Q: What does r2SCAN on HSE06 geometries give for a silicon atom occupying a hafnium lattice site adjacent to a native oxygen interstitial in o-HfO$_{2}$ [Pca2$_{1}$] (charge -1, spin 1/2, about C1 symmetry, nucleus: O with 1 Si at 1.76 Å, 1 O at 1.98 Å and 2 Hf at 2.13 to 2.26 Å, part of the defect and with the most spin) (remark: this charge is never the stable one; the electron may be partly the host's own; in a test radical the isotropic part was over 25% off the all-electron value)?
A: The isotropic ¹⁷O hyperfine coupling a is -92.5 MHz and the axial ¹⁷O hyperfine coupling b (A∥ = a + 2b) is -79.8 MHz.

Task: estimate the r2SCAN on HSE06 geometries result for a carbon atom occupying an aluminum lattice site adjacent to a zinc atom occupying an aluminum lattice site in sapphire (Al$_{2}$O$_{3}$) (charge +3, spin 3/2, about C3 symmetry, nucleus: O with 4 Al at 1.83 to 2.04 Å, 2.72 Å from the atom with the most spin, mean of 3 alike) (remark: a state with opposed spins is lower; the ground state is unsure; in a test radical the isotropic part was over 25% off the all-electron value).
Answer: isotropic ¹⁷O hyperfine coupling a -1.71 MHz and axial ¹⁷O hyperfine coupling b (A∥ = a + 2b) -2.04 MHz

Task: estimate the HSE06 hybrid DFT result for a substitutional beryllium impurity adjacent to a substitutional sulfur impurity in C [Fd$\bar{3}$m] (lowest formation energy configuration for each q).
Answer: change in formation energy at a hydrostatic volume change of -1.5% (charge -1, Fermi level at the valence band top) 490 meV, change in formation energy at a hydrostatic volume change of +1.5% (charge -1, Fermi level at the valence band top) -484 meV, change in formation energy at -2% biaxial strain in the (001) plane in the most favourable orientation (charge -1, Fermi level at the valence band top) 860 meV, change in formation energy at +2% biaxial strain in the (001) plane in the most favourable orientation (charge -1, Fermi level at the valence band top) -1681 meV, change in formation energy at -1% strain under uniaxial stress along [110] in the most favourable orientation (charge -1, Fermi level at the valence band top) 172 meV and change in formation energy at +1% strain under uniaxial stress along [110] in the most favourable orientation (charge -1, Fermi level at the valence band top) -551 meV

Q: What does GGA-PBEsol give for the band of the antisymmetric Si-C stretch of CH3 bonded to Si (mixed with the rock of CH3 bonded to Si; motion of the slab's own bonds; one mode per cell) on amorphous SiO2 with 4.1 Si-CH3 per nm² (1.5 nm² supercell) (remark: one small patch, and a learned potential made the glass)?
A: The mean length of the stretching bonds is 1.850 Å.

Q: What does rev-vdW-DF2//r2SCAN+rVV10 give for the reaction HF(g) → F(surface) + 1/2 H2(g) on initially bare 4H-SiC(11$\bar{2}$0) after adsorption of 18.6 F per nm² (surface unit cell of 1.07 nm²) (remark: r2SCAN+rVV10 missed its lab check on metals; a rebuilt layer, which a real surface needn't reach)?
A: The mean reaction energy (from zero up to this coverage) is -1.30 eV.

Q: What does r2SCAN on r2SCAN+rVV10 geometries give for the reaction Zn-O + NH3 → Zn-NH2 + H-O of one molecule with one Zn-O bond in amorphous InGaZnO4 (at the bond with the lowest transition state found) (remark: barely checked against measurements; a learned potential made the glass; probably about 0.2 eV too low, to judge by coupled cluster on molecules; the search is unsure in glasses with a metal; the molecule may have easier ways to react; the attacked bond doesn't fully break; a higher saddle may lie on the way; includes the molecule's move from another atom, where it may react more easily)?
A: The activation barrier (from the molecule's lowest state beside the bond) is 0.65 eV.

Task: estimate the optB88-vdW//rev-vdW-DF2 result for the reaction RhCl(PF3)2* → RhCl(PF3)* + PF3* on Rh(211) precovered with 4.5 Si per nm² (1.78 nm² cell) (remark: the same calculation in rev-vdW-DF2 missed its lab check on clean surfaces' barriers; a bond is so stretched that an adsorbate may be little more than its pieces; it may split as it lands; no saddle, as the path falls straight to the products; further bonds break past the saddle).
Answer: energy of the proposed path's top above the adsorbed reactant 0.03 eV

Task: estimate the HISS result for a normal Si-O bond close to the Si(001)/SiO$_{2}$ interface (0.7 Å into the amorphous SiO2 from interface 1, total charge 0, reaction: among the atoms of Si-O + HF, a step that breaks F-H and forms Si-F and O-H) (remark: one path at one site in one model; a more direct path may be much lower; the reactants have a lower arrangement; not checked against measurements).
Answer: forward barrier 1.00 eV

Task: estimate the r2SCAN meta-GGA result for an In atom (neighbours O at 2.04, 2.12, 2.15, 2.17 and 2.19 Å; nearest metal Ga at 3.06 Å) in amorphous In-Ga-Zn oxide (In:Ga:Zn = 1:2:1) (defect-free, quenched sample 8) (remark: not checked against measurements; a learned potential made the glass).
Answer: initial-state In 1s binding-energy shift (relative to its element's mean in the defect-free film) 0.38 eV

Q: What does HISS give for a chromium atom occupying an aluminum lattice site in AlN (overall spin moment 2 μB when the defect charge is +1, 3 μB when it is 0) (remark: this method missed its lab check)?
A: The transition level above valence band (+1/0) is 2.59 eV and the transition level below conduction band (+1/0) is 4.03 eV.

Q: What does LAK on r2SCAN geometries give for an O atom (bonded to 2 Ga; to 3 Ga without the defect; 1.68 Å from the defect) at an O vacancy (charge +2; the missing O was bonded to 3 Ga; nearest metals Ga at 1.6 Å, Ga at 2.0 Å, Ga at 2.1 Å, Ga at 3.6 Å and Ga at 3.6 Å) in am-Ga$_{2}$O$_{3}$ (remark: such values missed their lab check; a learned potential made the glass; includes a lasting rearrangement of the glass; the sign means little, as η is near 1)?
A: The quadrupole coupling C_Q of ¹⁷O is 4.87 MHz.

Q: What does r2SCAN meta-GGA give for interstitial iron diffusion in TaB$_{2}$ [P6/mmm] (remark: not checked against measurements; the ideal crystal is unstable in this method)?
A: The migration barrier (within the (001) plane) is 2.98 eV, the upper bound on the migration barrier (in all three dimensions) is 3.30 eV, the solution energy at the highest saddle (against bulk Fe) is 7.82 eV, the energy of the true interstitial above the lowest form, where it takes a host atom's site is 2.67 eV and the migration barrier as a true interstitial, never resting on a host atom's site is 0.31 eV.

Task: estimate the harmonic transition-state theory on RPBE//rev-vdW-DF2 result for the reaction Hacac* → acac* + H* on Al-terminated Ni2Al3(10-11) (Hacac: acetylacetone (enol), acac: acetylacetonate).
Answer: log10 of the forward rate constant in s⁻¹ (200 °C) 2.6, log10 of the forward rate constant in s⁻¹ (300 °C) 4.5, log10 of the forward rate constant in s⁻¹ (400 °C) 5.8, log10 of the backward rate constant in s⁻¹ (300 °C, per site at unit coverages) -2.4 and log10 of the reaction probability per collision from the gas (300 °C) -2.5

Q: What does r2SCAN meta-GGA give for an iridium atom occupying a zirconium lattice site in monoclinic ZrO$_{2}$ (overall spin moment 1 μB when the defect charge is -2, 0 μB when it is -3) (remark: one charge is never the lowest (negative U); the host also self-traps holes; such energies were too low in their lab check)?
A: The vertical emission energy if radiative (hole capture at charge -3) is 2.35 eV and the vertical photoionization energy (hole release from charge -2) is 3.87 eV.

Task: estimate the rev-vdW-DF2 result for the reaction IrCl3* → IrCl2* + Cl* on Si-terminated IrSi(011) (axes b < a < c) precovered with 12.7 H per nm² (1.57 nm² cell) (remark: this method missed its lab check on clean surfaces' barriers; the barrier may be too high, as the path starts above the reactants' lowest state; no saddle, and the path may rise further).
Answer: energy of the proposed path's top relative to the gas-phase reactant -3.12 eV

Q: What does PBEsol ΔSCF on r2SCAN+rVV10 geometries give for a Cl atom (in Cl4W; bonded to W, and to Cu of the surface; one of 3 alike) of the adsorbed product of the step WCl5 → WCl4* + Cl* on clean (111) surface of copper (coverage 1.14 × 10¹⁴ cm⁻²) (remark: its lab check passed, but had no case like this; may be in another magnetic state; the product may have lower forms)?
A: The core-level Cl 2p3/2 binding energy (from the Fermi level, calibrated to one measured line) is 198.47 eV.